First-principles data

Task: estimate the MACE-MPA-0 (machine-learned potential) result for Ti2MoAu in P4/mmm.
Answer: C44 54.41 GPa, VRH Poisson's ratio 0.321, polycrystalline longitudinal sound velocity 4.936 km s⁻¹, speed of sound (shear waves, polycrystal) 2.534 km s⁻¹ and Θ_D (elastic) 332.6 K

Q: What does EAM (force field) give for AgCu5 in P4/mmm?
A: The C44 is 56.00 GPa, the VRH Poisson's ratio is 0.380, the polycrystalline longitudinal sound velocity is 4.035 km s⁻¹, the speed of sound (shear waves, polycrystal) is 1.778 km s⁻¹ and the Θ_D (elastic) is 253.8 K.